Cs2TlGaF6 (Fm-3m)
functional: DFT-r2SCAN
average volume per atom: 19.3 Å^3/atom

cesium silicofluoride (Fm-3m)
functional: DFT-HSE06
theoretical band gap: 9.07 eV

rubidium lutetium titanium oxide (RbLuTiO4) (P4/nmm)
functional: DFT-PBE
theoretical band gap: 1.80 eV

BaAlH3 (P21/m)
functional: DFT-r2SCAN
net magnetic moment μ: 0.00 μB per atom

neptunium cobalt boride (NpCoB4) (Pbam)
functional: DFT-PBEsol
formation energy from the elements: -0.45 eV atom⁻¹

silver iron chromium selenide (AgFe3CrSe5) (Cm)
functional: DFT-r2SCAN
net magnetic moment μ: 0.00 μB per atom

manganese lead antimonide (Mn4PbSb3) (P-6m2)
functional: DFT-r2SCAN
density ρ: 7.46 g/cm^3
decomposition energy (negative if stable): 39 meV per atom
cohesion energy: 3.06 eV atom⁻¹
density of states at the Fermi energy: 0.37 per eV per atom

MnCrS2 (C2/m)
functional: r2SCAN+rVV10
density ρ: 4.23 g/cm^3
decomposition energy (negative if stable): 46 meV per atom
cohesion energy: 4.31 eV atom⁻¹

ordered CsI0.8Cl0.2 (R-3m)
functional: DFT-PBE
formation energy from the elements: -1.65 eV atom⁻¹

B20 iron monogermanide (P2_13)
functional: DFT-PBE
formation energy from the elements: -0.09 eV atom⁻¹

(NH4)2WCl6 (Fm-3m)
functional: r2SCAN+rVV10
density ρ: 3.05 g/cm^3
decomposition energy (negative if stable): -17 meV per atom
cohesion energy: 3.46 eV atom⁻¹

EuRhIn2 (Cmcm)
functional: DFT-r2SCAN
net magnetic moment μ: 1.74 μB per atom

intermetallic Na2Li2Ba (I4/mmm)
functional: DFT-PBE
density ρ: 1.76 g/cm^3
decomposition energy (negative if stable): 55 meV per atom
cohesion energy: 1.41 eV atom⁻¹
density of states at the Fermi energy: 0.77 per eV per atom

nickel gallium selenide (NiGa2Se4) (P1)
functional: DFT-r2SCAN
average volume per atom: 23.8 Å^3/atom

sodium manganese fluoride (Na2Mn3F12) (R-3)
functional: r2SCAN+U
average volume per atom: 12.5 Å^3/atom

dipotassium hexafluorostannate (P2_1/c)
functional: DFT-r2SCAN
r2SCAN-calculated ε_inf: 1.78